Relaxed structures from a DFT study of an As vacancy near the interface of Al2O3 on As-terminated GaAs(001)

They can include metastable forms and reference structures, such as a clean host or a free molecule. Learned potentials proposed many of the starting structures, and made any amorphous part.

A periodic cell (Al56As55Ga48H4O78, charge -1), relaxed in r2SCAN:
241
Lattice="11.3358 0 0 0 11.3358 0 -0.0883 -0.3394 31.3893" pbc="T T T"
As 9.584 3.414 0.182
As 3.647 3.529 0.267
As 1.157 6.538 0.311
As 7.525 7.272 0.343
As 0.869 0.378 0.404
H 0.087 5.48 0.513
As 10.313 9.997 0.557
As 4.85 10.122 0.736
As 6.556 0.561 0.94
Ga 8.543 5.263 1.48
Ga 11.168 2.468 1.714
Ga 2.709 5.242 1.731
Ga 5.367 2.651 1.778
Ga 0.033 8.032 1.857
Ga 5.879 8.14 1.899
Ga 2.753 10.978 1.91
Ga 8.565 10.898 2.102
As 7.057 3.92 3.061
As 4.233 6.698 3.096
As 1.326 3.811 3.198
As 9.839 6.634 3.17
As 4.12 1.122 3.311
As 9.925 1.098 3.35
As 1.438 9.446 3.288
As 7.132 9.492 3.475
Ga 8.399 2.511 4.637
Ga 11.266 5.235 4.62
Ga 5.637 5.277 4.553
Ga 2.705 2.484 4.729
Ga 2.856 8.019 4.669
Ga -0.007 10.909 4.688
Ga 5.594 10.984 4.705
Ga 8.528 7.988 4.753
As 4.217 3.887 6.04
As 1.367 0.992 6.123
As 7.045 1.046 6.082
As 9.85 3.853 6.088
As 1.39 6.622 6.058
As 7.021 6.624 6.091
As 4.21 9.5 6.088
As 9.93 9.466 6.091
Ga 11.251 2.384 7.52
Ga 5.607 2.457 7.48
Ga 2.809 5.245 7.519
Ga 8.449 5.246 7.53
Ga -0.001 8.052 7.507
Ga 5.635 8.083 7.511
Ga 2.788 10.905 7.534
Ga 8.471 10.89 7.475
As 9.878 0.911 8.933
As 4.229 1.004 8.901
As 1.365 3.808 8.899
As 7.028 3.826 8.918
As 4.217 6.681 8.936
As 9.88 6.672 8.916
As 1.379 9.47 8.937
As 7.074 9.478 8.927
Ga 2.781 2.389 10.324
Ga 8.44 2.355 10.278
Ga 11.282 5.227 10.324
Ga 5.654 10.92 10.322
Ga 5.666 5.283 10.355
Ga 2.775 8.067 10.375
Ga 8.491 8.072 10.402
Ga 11.266 10.793 10.423
As 9.808 3.792 11.646
As 1.388 0.928 11.731
As 4.205 3.865 11.686
As 4.228 9.511 11.73
As 7.071 0.974 11.761
As 7.125 6.617 11.841
As 1.33 6.653 11.76
As 9.917 9.335 11.938
Ga 11.293 2.434 13.018
Ga 5.617 2.462 13.075
Ga 2.765 5.235 13.127
Ga 5.649 8.095 13.13
Ga 2.815 10.884 13.209
Ga 8.535 10.923 13.213
Ga 8.536 5.139 13.321
Ga 11.206 7.692 13.533
As 9.945 1.09 14.54
As 4.127 1.207 14.487
As 1.177 3.965 14.459
As 4.2 6.742 14.539
As 1.387 9.346 14.53
As 6.938 3.769 14.626
As 6.936 9.6 14.587
Ga 10.412 5.556 14.883
Ga 0.149 10.975 15.815
Ga 5.587 -0.109 15.93
Ga 5.42 5.194 15.948
Ga 2.635 2.589 15.979
Ga 8.536 2.51 16.052
Ga 2.781 8.036 16.097
Ga 8.131 8.537 16.408
H 1.045 5.464 16.821
As 10.107 4.115 17
As 9.686 10.098 17.156
As 3.68 10.203 17.177
As 1.807 0.608 17.393
As 7.094 1.049 17.55
As 3.81 4.203 17.496
As 6.905 6.718 17.506
As 2.139 6.05 17.69
H 6.032 2.149 17.771
Al 8.707 5.326 18.503
Al 10.077 9.876 19.434
Al 4.271 10.33 19.504
O 9.736 6.191 19.641
Al 6.404 7.461 19.731
O 8.273 4.328 20.031
O 10.953 8.373 19.97
O 5.339 0.362 20.08
O 5.121 8.818 20.056
O 8.444 10.18 20.113
O 2.746 2.043 20.23
O 2.32 7.654 20.224
O 2.612 10.408 20.187
Al 7.294 0.174 20.255
Al 1.507 0.629 20.374
O 5.522 3.316 20.414
Al 1.59 5.97 20.41
Al 1.247 9.149 20.391
O 0.09 10.702 20.402
Al 4.466 1.871 20.535
O 0.366 4.66 20.525
O 5.148 6.324 20.461
O 8.284 1.642 20.559
O 0.27 2.007 20.573
O 2.87 4.719 20.741
Al 3.989 7.639 20.736
Al 7.291 3.126 20.777
Al 9.921 4.808 20.847
O 7.766 7.797 20.782
Al 1.555 3.333 20.885
Al 9.621 7.471 20.889
Al 4.602 4.754 21.107
Al 10.008 1.706 21.276
Al 7.892 9.284 21.853
O 9.717 3.327 22.04
O 9.727 6.092 22.109
O 9.627 8.938 22.135
O 7.219 10.963 22.097
O 1.811 0.666 22.248
O 1.101 9.122 22.166
O 4.424 1.769 22.314
O 1.371 6.401 22.306
Al 10.959 10.154 22.361
O 10.156 0.428 22.471
O 3.808 7.763 22.467
O 7.041 2.998 22.567
O 1.505 3.485 22.816
O 4.854 4.583 22.834
Al 3.444 0.447 22.985
Al 2.08 7.908 22.951
O 4.199 10.307 22.95
O 6.707 8.569 23.173
Al 4.965 8.862 23.28
Al 5.469 2.691 23.409
Al 8.599 3.126 23.399
Al 1.391 1.85 23.51
Al 1.341 5.137 23.526
Al 7.518 0.278 23.723
Al 9.547 6.004 23.824
O 8.658 1.597 24.192
O 11.188 10.332 24.17
O 6.028 1 24.343
O 8.535 4.575 24.363
O 8.775 7.437 24.445
Al 10.057 0.434 24.475
O 2.775 1.191 24.468
O 0.002 1.782 24.518
O 11.142 5.472 24.512
O 2.74 5.659 24.522
O 8.651 10.461 24.545
Al 4.605 5.111 24.567
O 2.064 8.476 24.629
Al 6.756 7.712 24.823
O 4.989 3.38 24.933
O 4.947 8.283 24.949
O 6.314 5.978 25.028
Al 9.137 8.939 25.325
Al 0.792 9.52 25.354
Al 7.548 4.951 25.843
Al 3.479 9.042 25.785
O 4.265 10.634 25.93
Al 5.62 0.417 25.971
Al 2.869 0.576 26.148
Al 0.003 2.017 26.274
Al 10.855 5.124 26.289
Al 2.686 6.078 26.316
O 7.602 8.549 26.268
O 10.745 8.786 26.28
O 1.935 10.357 26.337
O 4.11 5.083 26.441
O 10.323 0.563 26.473
O 9.071 5.663 26.634
Al 4.741 3.443 26.71
O 10.652 3.501 26.704
O 4.463 1.56 26.813
O 1.693 1.862 26.812
O 6.989 0.101 26.915
O 1.085 5.672 26.948
O 3.143 7.712 26.942
O 6.577 3.899 26.96
Al 7.745 8.409 27.995
Al 11.135 8.745 28.092
Al 10.329 0.403 28.246
O 3.795 3.199 28.398
Al 8.894 5.639 28.415
O 7.473 6.741 28.507
Al 6.941 0.172 28.63
Al 1.658 2.373 28.551
O 9.433 8.652 28.614
O 0.205 10.416 28.641
Al 4.44 1.44 28.727
Al 6.824 3.599 28.732
O 1.032 7.654 28.683
Al 2.962 7.729 28.739
O 11.15 1.876 28.761
O 8.5 4.013 28.914
O 10.551 5.481 28.912
Al 1.033 5.764 28.894
O 5.138 -0.207 28.99
O 6.242 1.957 28.978
O 8.809 0.066 29.091
O 2.647 0.935 29.066
O 2.902 5.926 29.064
O 1.097 3.92 29.192
O 7.129 9.561 29.214
O 4.861 7.813 29.265
Al 10.561 3.596 29.377
O 5.665 4.888 29.387
O 2.948 9.456 29.354
Al 3.902 4.516 29.624
Al 1.758 10.777 29.561
Al 6.126 6.587 29.736
Al 4.764 9.569 29.724
Al 8.824 9.789 29.934
H 6.854 0.385 30.872

A periodic cell (Al56As55Ga48H4O78, charge -2, net moment 1 μB), relaxed in r2SCAN:
241
Lattice="11.3358 0 0 0 11.3358 0 -0.0883 -0.3394 31.3893" pbc="T T T"
As 9.575 3.469 0.22
As 3.631 3.58 0.285
As 1.161 6.604 0.312
As 7.515 7.332 0.345
As 0.859 0.429 0.4
H 0.087 5.549 0.521
As 10.302 10.052 0.57
As 4.838 10.175 0.747
As 6.548 0.617 0.936
Ga 8.539 5.338 1.504
Ga 11.168 2.536 1.747
Ga 2.709 5.312 1.738
Ga 5.362 2.714 1.783
Ga 0.03 8.106 1.858
Ga 5.876 8.207 1.915
Ga 2.74 11.047 1.917
Ga 8.559 10.969 2.108
As 7.043 3.998 3.069
As 4.226 6.773 3.109
As 1.324 3.894 3.215
As 9.832 6.727 3.178
As 4.109 1.198 3.314
As 1.426 9.523 3.298
As 9.915 1.167 3.366
As 7.126 9.571 3.487
Ga 8.392 2.601 4.649
Ga 11.256 5.333 4.625
Ga 5.63 5.359 4.575
Ga 2.708 2.568 4.746
Ga 2.849 8.107 4.681
Ga -0.011 10.99 4.714
Ga 5.588 11.072 4.713
Ga 8.53 8.085 4.778
As 1.358 1.091 6.139
As 7.026 1.15 6.088
As 4.206 3.981 6.066
As 9.834 3.966 6.086
As 1.371 6.723 6.063
As 7.016 6.719 6.103
As 4.197 9.599 6.09
As 9.919 9.571 6.127
Ga 11.249 2.523 7.518
Ga 5.604 2.558 7.518
Ga 2.782 5.353 7.531
Ga -0.009 8.148 7.54
Ga 5.627 8.192 7.513
Ga 8.458 11.023 7.504
Ga 8.435 5.343 7.559
Ga 2.785 11.007 7.553
As 4.21 1.116 8.928
As 9.847 1.114 8.928
As 1.351 3.927 8.93
As 4.194 6.792 8.918
As 9.876 6.756 8.945
As 7.051 9.599 8.921
As 7.012 3.941 8.96
As 1.375 9.577 8.952
Ga 11.256 10.998 10.343
Ga 2.776 2.519 10.369
Ga 8.444 2.531 10.386
Ga 11.268 5.323 10.401
Ga 5.607 5.4 10.367
Ga 2.794 8.177 10.397
Ga 8.454 8.168 10.385
Ga 5.649 11.043 10.353
As 1.353 1.068 11.737
As 4.234 9.627 11.75
As 7.057 1.106 11.794
As 4.188 3.979 11.76
As 9.792 3.97 11.829
As 1.357 6.756 11.786
As 7.028 6.762 11.806
As 9.838 9.618 11.77
Ga 11.217 2.457 13.128
Ga 5.658 2.596 13.159
Ga 11.213 8.163 13.197
Ga 5.7 8.293 13.212
Ga 2.838 11.048 13.18
Ga 2.757 5.34 13.251
Ga 8.383 10.949 13.281
Ga 8.399 5.419 13.411
As 4.237 1.215 14.523
As 1.409 9.547 14.465
As 9.896 1.035 14.616
As 1.301 3.803 14.551
As 4.294 6.788 14.579
Ga 10.084 6.646 14.684
As 6.982 3.88 14.75
As 7.158 9.455 14.777
Ga 5.657 11.064 15.835
Ga 2.795 8.156 15.947
Ga 0.062 10.918 15.978
Ga 8.515 2.43 16.118
Ga 2.783 2.499 16.05
Ga 11.16 5.038 16.134
Ga 5.527 5.336 16.184
As 9.939 9.255 16.941
As 1.931 5.975 17.136
As 3.692 10.183 17.144
As 1.829 0.588 17.43
As 7.122 6.75 17.443
As 7.037 0.933 17.527
As 3.728 4.278 17.515
As 10.069 3.478 17.651
H 6.02 2.036 17.814
Al 8.622 5.221 18.569
H 1.432 6.155 18.585
Al 10.095 9.802 19.27
Al 4.284 10.241 19.465
O 9.742 6.103 19.629
Al 6.43 7.32 19.643
O 10.956 8.308 19.95
O 5.114 8.725 20.003
O 8.509 10.172 20.016
O 5.328 0.282 20.065
Al 7.317 0.124 20.158
O 2.751 1.998 20.241
O 8.156 4.382 20.201
O 2.297 7.531 20.216
O 2.629 10.312 20.171
Al 1.512 0.566 20.315
Al 1.242 9.08 20.35
O 0.097 10.637 20.335
O 5.486 3.236 20.416
O 8.258 1.613 20.536
Al 4.46 1.779 20.543
O 5.149 6.243 20.471
O 0.287 1.95 20.591
O 0.365 4.626 20.593
Al 1.56 5.928 20.655
Al 3.995 7.557 20.692
O 7.761 7.76 20.736
Al 7.247 3.072 20.804
O 2.848 4.684 20.776
Al 9.607 7.416 20.841
Al 1.55 3.273 20.885
Al 9.891 4.75 20.853
Al 4.593 4.687 21.104
Al 9.996 1.658 21.23
Al 7.89 9.221 21.802
O 9.72 3.26 22.039
O 7.227 10.894 22.037
O 9.745 6.057 22.104
O 9.614 8.881 22.108
O 1.097 9.07 22.131
O 1.81 0.591 22.229
O 4.421 1.682 22.322
Al 10.942 10.097 22.293
O 10.146 0.372 22.43
O 1.364 6.375 22.415
O 3.802 7.711 22.432
O 7.019 2.918 22.588
O 1.51 3.435 22.842
O 4.835 4.506 22.839
Al 3.425 0.372 22.984
Al 2.095 7.911 22.955
O 4.167 10.227 23.013
O 6.713 8.51 23.154
Al 4.974 8.787 23.253
Al 5.45 2.619 23.416
Al 8.593 3.065 23.384
Al 1.38 1.782 23.481
Al 1.344 5.068 23.593
Al 7.505 0.214 23.672
Al 9.551 5.952 23.811
O 11.172 10.265 24.13
O 8.647 1.53 24.167
O 6.021 0.921 24.335
Al 10.044 0.37 24.414
O 8.542 4.516 24.353
O 8.773 7.379 24.445
O 2.757 1.132 24.463
O -0.009 1.709 24.492
O 11.136 5.418 24.532
O 8.639 10.408 24.515
Al 4.614 5.052 24.57
O 2.754 5.59 24.56
O 2.07 8.454 24.631
Al 6.771 7.656 24.803
O 4.996 3.321 24.945
O 4.953 8.217 24.931
O 6.322 5.921 25.014
Al 9.139 8.896 25.299
Al 0.783 9.497 25.339
Al 7.555 4.896 25.828
Al 3.495 8.985 25.764
Al 5.613 0.356 25.968
O 4.252 10.579 25.954
Al 2.854 0.532 26.148
Al -0.013 1.96 26.238
Al 10.851 5.076 26.303
Al 2.708 6.023 26.347
O 7.605 8.509 26.254
O 10.74 8.756 26.27
O 1.901 10.337 26.34
O 10.314 0.517 26.477
O 4.143 5.043 26.458
O 9.065 5.614 26.632
Al 4.758 3.397 26.718
O 10.651 3.446 26.69
O 4.453 1.511 26.81
O 1.669 1.823 26.818
O 6.978 0.054 26.921
O 3.151 7.676 26.941
O 6.593 3.857 26.963
O 1.091 5.622 26.951
Al 7.747 8.394 27.982
Al 11.133 8.731 28.079
Al 10.311 0.377 28.248
O 3.843 3.177 28.401
Al 8.885 5.616 28.408
O 7.475 6.728 28.509
Al 6.932 0.14 28.634
Al 1.595 2.327 28.555
O 9.432 8.635 28.613
Al 4.433 1.415 28.719
Al 6.825 3.573 28.738
O 1.027 7.629 28.663
Al 2.951 7.711 28.737
O 0.196 10.396 28.652
O 11.114 1.851 28.796
O 8.502 3.99 28.925
O 10.547 5.458 28.895
Al 1.029 5.735 28.88
O 5.125 -0.229 28.997
O 6.245 1.927 28.977
O 2.897 5.899 29.043
O 8.794 0.04 29.1
O 2.633 0.926 29.075
O 1.083 3.891 29.196
O 7.121 9.536 29.207
O 4.844 7.797 29.281
Al 10.538 3.581 29.4
O 5.682 4.878 29.398
O 2.929 9.437 29.365
Al 3.915 4.501 29.614
Al 1.745 10.764 29.572
Al 6.128 6.584 29.742
Al 4.743 9.554 29.738
Al 8.812 9.759 29.942
H 6.844 0.434 30.868

A periodic cell (Al56As55Ga48H4O78, charge -3), relaxed in r2SCAN:
241
Lattice="11.3358 0 0 0 11.3358 0 -0.0883 -0.3394 31.3893" pbc="T T T"
As 9.573 3.487 0.234
As 3.63 3.601 0.284
As 1.166 6.627 0.311
As 7.509 7.35 0.341
As 0.859 0.44 0.393
H 0.093 5.569 0.511
As 10.295 10.063 0.569
As 4.831 10.19 0.739
As 6.542 0.633 0.93
Ga 8.537 5.364 1.517
Ga 2.709 5.334 1.743
Ga 11.169 2.558 1.76
Ga 5.358 2.731 1.787
Ga 0.028 8.124 1.865
Ga 5.87 8.229 1.916
Ga 2.734 11.067 1.92
Ga 8.553 10.989 2.107
As 7.037 4.021 3.076
As 4.222 6.798 3.116
As 1.323 3.919 3.225
As 9.828 6.754 3.191
As 4.105 1.218 3.32
As 1.42 9.546 3.305
As 9.909 1.186 3.37
As 7.119 9.594 3.489
Ga 5.625 5.386 4.59
Ga 11.254 5.357 4.643
Ga 8.39 2.627 4.661
Ga 2.843 8.133 4.694
Ga 11.318 11.015 4.729
Ga 5.585 11.096 4.728
Ga 2.706 2.592 4.762
Ga 8.52 8.117 4.795
As 7.021 1.181 6.101
As 4.201 4.011 6.08
As 9.83 3.991 6.101
As 7.008 6.747 6.118
As 1.366 6.751 6.078
As 4.191 9.625 6.104
As 9.905 9.608 6.145
As 1.349 1.119 6.153
Ga 5.603 2.593 7.541
Ga 11.244 2.55 7.549
Ga 5.618 8.22 7.541
Ga 8.454 11.071 7.54
Ga 2.779 5.385 7.559
Ga 8.43 5.373 7.582
Ga 11.308 8.176 7.555
Ga 2.777 11.034 7.572
As 4.203 1.15 8.938
As 7.046 9.633 8.937
As 9.835 1.168 8.978
As 1.342 3.962 8.954
As 7.01 3.976 8.986
As 4.187 6.823 8.953
As 9.866 6.785 8.966
As 1.351 9.61 8.96
Ga 2.772 2.552 10.392
Ga 11.248 5.346 10.442
Ga 5.62 5.44 10.413
Ga 2.755 8.208 10.418
Ga 8.437 8.199 10.416
Ga 11.243 11.024 10.379
Ga 5.644 11.082 10.37
Ga 8.449 2.615 10.466
As 4.189 9.677 11.734
As 1.336 1.115 11.757
As 7.056 1.137 11.817
As 4.189 4.007 11.782
As 1.333 6.779 11.822
As 9.839 9.626 11.802
As 9.762 4.092 11.932
As 7.042 6.795 11.857
Ga 11.182 2.506 13.141
Ga 5.678 2.643 13.191
Ga 5.648 8.334 13.176
Ga 2.829 11.099 13.201
Ga 2.741 5.355 13.278
Ga 11.178 8.14 13.268
Ga 8.375 10.964 13.306
Ga 8.489 5.686 13.679
As 4.239 1.259 14.544
As 1.424 9.559 14.453
As 9.913 1.038 14.619
As 1.275 3.831 14.578
As 4.289 6.796 14.584
As 7.096 9.454 14.746
As 7.024 3.92 14.772
Ga 10.075 7.11 15.194
Ga 5.637 11.064 15.828
Ga 2.784 8.157 15.952
Ga 0.012 10.825 15.991
Ga 8.527 2.418 16.119
Ga 2.745 2.506 16.07
Ga 11.13 5.106 16.12
Ga 5.518 5.319 16.18
As 9.685 9.301 16.841
As 3.679 10.183 17.136
As 1.936 5.964 17.161
As 1.79 0.561 17.428
As 7.113 6.737 17.435
As 7.055 0.895 17.519
As 3.73 4.272 17.528
As 10.088 3.478 17.634
H 6.044 1.998 17.845
Al 8.616 5.194 18.544
H 1.411 6.123 18.617
Al 10.122 9.677 19.17
Al 4.3 10.211 19.445
O 9.734 6.071 19.611
Al 6.442 7.29 19.633
O 5.338 0.247 20.046
O 10.985 8.236 19.958
O 5.132 8.698 19.997
O 8.561 10.122 19.998
Al 7.356 0.078 20.086
O 2.76 1.97 20.22
O 8.151 4.347 20.181
O 2.325 7.511 20.206
O 2.653 10.283 20.161
Al 1.517 0.53 20.251
Al 1.263 9.05 20.323
O 0.11 10.58 20.286
O 5.489 3.198 20.396
O 8.272 1.575 20.506
Al 4.468 1.738 20.517
O 5.164 6.212 20.465
O 0.297 1.914 20.561
O 0.369 4.592 20.575
Al 1.562 5.905 20.602
Al 4.014 7.529 20.681
O 7.771 7.723 20.729
Al 7.25 3.028 20.77
O 2.849 4.657 20.758
Al 9.894 4.708 20.816
Al 9.617 7.372 20.834
Al 1.556 3.241 20.854
Al 4.595 4.651 21.072
Al 10.005 1.618 21.188
Al 7.916 9.201 21.762
O 9.729 3.219 22.009
O 7.241 10.862 22.001
O 9.748 6.008 22.084
O 9.627 8.835 22.104
O 1.119 9.049 22.109
O 1.812 0.559 22.2
Al 10.953 10.056 22.239
O 4.428 1.644 22.301
O 10.159 0.333 22.392
O 1.371 6.349 22.379
O 3.82 7.682 22.423
O 7.024 2.883 22.56
O 1.513 3.404 22.819
O 4.835 4.465 22.813
Al 2.107 7.88 22.925
Al 3.422 0.341 22.956
O 4.159 10.195 23.043
O 6.727 8.49 23.14
Al 4.988 8.761 23.239
Al 8.598 3.032 23.348
Al 1.382 1.749 23.445
Al 5.453 2.595 23.387
Al 7.504 0.182 23.635
Al 1.352 5.042 23.552
Al 9.558 5.918 23.786
O 8.655 1.496 24.127
O 11.167 10.219 24.098
Al 10.048 0.331 24.35
O 6.029 0.891 24.315
O 8.551 4.479 24.331
O 2.759 1.109 24.44
O 8.784 7.343 24.43
O -0.004 1.66 24.46
Al 4.62 5.023 24.541
O 11.146 5.393 24.505
O 2.759 5.56 24.53
O 8.64 10.382 24.488
O 2.075 8.412 24.609
Al 6.784 7.632 24.782
O 5.02 3.298 24.925
O 4.966 8.192 24.921
O 6.333 5.895 24.989
Al 9.154 8.872 25.264
Al 0.788 9.461 25.304
Al 3.501 8.964 25.737
Al 7.565 4.868 25.802
Al 5.618 0.336 25.948
O 4.257 10.557 25.955
Al 2.855 0.507 26.123
Al -0.012 1.922 26.2
O 7.623 8.487 26.233
Al 10.862 5.046 26.269
Al 2.713 6.006 26.313
O 10.747 8.732 26.251
O 1.904 10.308 26.303
O 4.146 5.022 26.43
O 10.315 0.493 26.475
O 10.671 3.416 26.647
O 9.076 5.581 26.612
Al 4.771 3.38 26.697
O 4.455 1.496 26.79
O 1.663 1.786 26.807
O 6.979 0.039 26.908
O 1.097 5.603 26.928
O 3.157 7.656 26.921
O 6.602 3.844 26.95
Al 7.762 8.385 27.962
Al 11.141 8.726 28.058
Al 10.31 0.368 28.242
O 3.874 3.171 28.386
Al 8.893 5.596 28.387
Al 1.572 2.303 28.541
O 7.491 6.718 28.499
Al 6.934 0.126 28.62
O 1.03 7.616 28.638
O 9.442 8.632 28.6
O 0.205 10.389 28.643
Al 4.437 1.406 28.698
Al 6.828 3.562 28.726
Al 2.953 7.699 28.716
O 11.102 1.844 28.806
O 8.507 3.975 28.917
O 10.552 5.443 28.889
Al 1.034 5.72 28.851
O 5.127 -0.239 28.987
O 6.253 1.914 28.963
O 2.899 5.887 29.028
O 8.793 0.03 29.095
O 2.635 0.923 29.069
O 1.087 3.878 29.182
O 7.125 9.522 29.188
O 4.846 7.789 29.269
Al 10.541 3.575 29.419
O 5.693 4.875 29.388
O 2.929 9.426 29.351
Al 3.925 4.494 29.6
Al 1.748 10.758 29.571
Al 6.139 6.582 29.731
Al 4.74 9.546 29.729
Al 8.811 9.745 29.935
H 6.837 0.448 30.862

A periodic cell (Al56As55Ga48H4O78, charge -3), relaxed in r2SCAN:
241
Lattice="11.3358 0 0 0 11.3358 0 -0.0883 -0.3394 31.3893" pbc="T T T"
As 9.576 3.483 0.234
As 3.633 3.591 0.285
As 1.167 6.617 0.31
As 7.518 7.35 0.334
As 0.864 0.438 0.393
H 0.096 5.56 0.525
As 10.302 10.061 0.566
As 4.841 10.187 0.737
As 6.553 0.63 0.926
Ga 8.548 5.363 1.51
Ga 2.72 5.331 1.739
Ga 11.179 2.555 1.753
Ga 5.369 2.729 1.78
Ga 0.038 8.123 1.858
Ga 5.883 8.228 1.913
Ga 2.747 11.065 1.912
Ga 8.565 10.988 2.105
As 7.05 4.019 3.066
As 4.237 6.794 3.108
As 1.336 3.916 3.22
As 9.842 6.751 3.182
As 4.119 1.216 3.312
As 1.436 9.543 3.295
As 9.924 1.184 3.366
As 7.135 9.592 3.485
Ga 5.642 5.383 4.58
Ga 11.269 5.357 4.633
Ga 8.406 2.627 4.651
Ga 2.861 8.133 4.684
Ga 0.003 11.012 4.718
Ga 5.601 11.096 4.718
Ga 2.723 2.591 4.752
Ga 8.54 8.114 4.787
As 1.37 1.116 6.143
As 7.039 1.179 6.089
As 4.221 4.008 6.069
As 9.847 3.991 6.089
As 1.384 6.75 6.065
As 7.028 6.743 6.107
As 4.21 9.623 6.092
As 9.933 9.601 6.134
Ga 5.624 2.591 7.53
Ga 11.266 2.552 7.531
Ga 2.8 5.386 7.54
Ga 5.641 8.219 7.524
Ga 8.48 11.065 7.516
Ga 8.45 5.37 7.571
Ga 0 8.173 7.551
Ga 2.8 11.034 7.562
As 4.227 1.148 8.929
As 1.365 3.964 8.932
As 4.211 6.821 8.93
As 7.077 9.63 8.913
As 9.859 1.161 8.951
As 7.033 3.972 8.975
As 9.89 6.78 8.957
As 1.384 9.605 8.954
Ga 5.685 11.08 10.346
Ga 2.795 2.562 10.373
Ga 8.474 2.597 10.439
Ga 11.28 5.346 10.428
Ga 5.635 5.437 10.391
Ga 2.801 8.207 10.409
Ga 8.462 8.197 10.4
Ga 11.269 11.027 10.355
As 1.363 1.118 11.728
As 4.263 9.665 11.719
As 7.083 1.137 11.803
As 4.211 4.011 11.769
As 1.368 6.781 11.8
As 7.052 6.795 11.832
As 9.857 9.638 11.777
As 9.802 4.052 11.902
Ga 2.893 11.114 13.134
Ga 11.218 2.479 13.152
Ga 5.7 2.643 13.176
Ga 11.239 8.191 13.225
Ga 5.695 8.325 13.211
Ga 2.772 5.363 13.271
Ga 8.392 10.957 13.296
Ga 8.483 5.606 13.564
As 1.481 9.619 14.381
As 4.272 1.257 14.523
As 9.908 1.029 14.635
As 1.321 3.815 14.563
As 4.282 6.826 14.595
As 7.027 3.935 14.758
As 7.161 9.45 14.774
Ga 10.114 6.941 14.978
Ga 5.661 11.06 15.821
Ga 2.732 8.198 15.958
Ga 0.089 10.87 15.95
Ga 8.529 2.444 16.119
Ga 2.796 2.509 16.068
Ga 11.18 5.075 16.116
Ga 5.525 5.354 16.178
As 10.573 8.935 17.023
As 3.697 10.197 17.125
As 1.95 5.991 17.154
As 1.833 0.59 17.414
As 7.129 6.76 17.439
As 7.046 0.929 17.515
As 3.75 4.285 17.523
As 10.092 3.494 17.636
H 6.023 2.022 17.826
Al 8.613 5.207 18.55
H 1.413 6.146 18.601
Al 10.108 9.679 19.213
Al 4.28 10.213 19.442
O 9.708 6.079 19.639
Al 6.422 7.292 19.636
O 5.327 0.248 20.044
O 5.107 8.699 19.997
O 8.527 10.116 19.968
Al 7.335 0.076 20.095
O 10.937 8.238 20.078
O 2.744 1.975 20.229
O 8.141 4.335 20.174
O 2.299 7.512 20.212
O 2.633 10.291 20.157
Al 1.503 0.531 20.269
Al 1.233 9.05 20.307
O 0.087 10.592 20.3
O 5.473 3.198 20.401
O 8.255 1.569 20.516
Al 4.452 1.738 20.519
O 5.141 6.213 20.464
O 0.28 1.917 20.568
O 0.346 4.596 20.583
Al 1.532 5.913 20.616
Al 3.99 7.529 20.683
Al 7.234 3.025 20.773
O 2.825 4.664 20.762
Al 9.873 4.708 20.83
O 7.733 7.722 20.757
Al 1.538 3.246 20.86
Al 9.575 7.367 20.88
Al 4.573 4.652 21.073
Al 9.99 1.614 21.197
Al 7.869 9.187 21.802
O 9.712 3.215 22.016
O 7.222 10.86 22.005
O 9.712 5.995 22.11
O 1.113 9.069 22.111
O 1.799 0.566 22.208
O 9.573 8.844 22.153
Al 10.927 10.043 22.245
O 4.416 1.639 22.304
O 10.143 0.329 22.401
O 1.344 6.355 22.392
O 3.798 7.679 22.426
O 7.007 2.884 22.562
O 1.494 3.408 22.827
O 4.815 4.463 22.816
Al 2.083 7.889 22.926
Al 3.407 0.341 22.963
O 4.136 10.192 23.059
O 6.697 8.491 23.163
Al 4.957 8.754 23.256
Al 5.435 2.597 23.388
Al 8.58 3.031 23.354
Al 1.368 1.753 23.453
Al 7.486 0.184 23.642
Al 1.332 5.045 23.562
Al 9.536 5.91 23.812
O 8.638 1.495 24.132
O 11.143 10.212 24.108
O 6.012 0.891 24.321
O 8.531 4.47 24.346
Al 10.031 0.329 24.352
O 2.746 1.112 24.447
O 8.76 7.338 24.448
O -0.02 1.658 24.468
Al 4.602 5.022 24.545
O 11.129 5.387 24.52
O 2.743 5.557 24.537
O 8.617 10.385 24.499
O 2.053 8.405 24.616
Al 6.759 7.631 24.803
O 5.008 3.299 24.929
O 4.938 8.184 24.935
O 6.314 5.893 25
Al 9.136 8.873 25.268
Al 0.769 9.456 25.311
Al 3.475 8.968 25.749
Al 7.546 4.864 25.812
Al 5.606 0.335 25.954
O 4.246 10.556 25.966
Al 2.844 0.505 26.128
Al -0.027 1.917 26.208
O 7.602 8.492 26.243
Al 10.85 5.041 26.285
Al 2.699 6.006 26.318
O 10.73 8.728 26.26
O 1.895 10.301 26.303
O 4.131 5.021 26.436
O 10.302 0.489 26.484
O 9.062 5.575 26.62
Al 4.757 3.379 26.702
O 10.662 3.411 26.669
O 4.444 1.496 26.794
O 1.65 1.781 26.813
O 6.968 0.043 26.915
O 1.086 5.6 26.938
O 3.139 7.655 26.93
O 6.586 3.84 26.959
Al 7.749 8.383 27.969
Al 11.127 8.72 28.066
Al 10.299 0.36 28.25
O 3.865 3.169 28.39
Al 8.881 5.592 28.394
Al 1.56 2.297 28.546
O 7.479 6.714 28.5
Al 6.924 0.127 28.627
O 1.018 7.612 28.65
O 9.429 8.627 28.61
O 0.197 10.383 28.647
Al 4.427 1.405 28.702
Al 6.816 3.559 28.733
Al 2.943 7.695 28.724
O 11.093 1.835 28.815
O 8.495 3.972 28.924
O 10.541 5.439 28.891
Al 1.024 5.716 28.86
O 5.117 -0.24 28.99
O 6.243 1.912 28.971
O 2.89 5.884 29.036
O 8.782 0.022 29.103
O 2.626 0.919 29.071
O 1.078 3.872 29.185
O 7.109 9.517 29.196
O 4.838 7.783 29.274
Al 10.532 3.569 29.414
O 5.684 4.873 29.397
O 2.925 9.422 29.356
Al 3.915 4.492 29.603
Al 1.743 10.752 29.571
Al 6.131 6.579 29.735
Al 4.741 9.541 29.728
Al 8.797 9.738 29.945
H 6.848 0.445 30.859
